Simulation summary

| Formula | Space group | Case | Method | Result |
|---|---|---|---|---|
| Sr3BiN | Pm-3m | interstitial H | HSE06 hybrid DFT | transition level ε(+/0) measured from the VBM 0.92 eV; transition level ε(+/0) measured down from the CBM 0.00 eV |
| Ba2P2Se6 | No. 14 | As-on-Se substitution, 4e Wyckoff site, (x, y, z) = (0.33, 0.52, 0.26) | HSE06 hybrid DFT | transition level ε(2+/+) measured from the VBM 0.05 eV; transition level ε(2+/+) measured down from the CBM 3.08 eV; transition level ε(+/0) measured from the VBM 0.81 eV; transition level ε(+/0) measured down from the CBM 2.32 eV; transition level ε(0/-) measured from the VBM 1.43 eV; transition level ε(0/-) measured down from the CBM 1.70 eV |
| NbS3-I | No. 2 | - | r2SCAN+rVV10 | shortest S–S distance 2.01 Å; shortest Nb–S distance 2.45 Å |
| normal spinel Mg2TiO4 | Fd-3m | (100) surface, ending in half a plane of Mg2O4 over Ti, from the bulk band edges | HSE06 hybrid DFT | ionization potential (IP) 10.1 eV |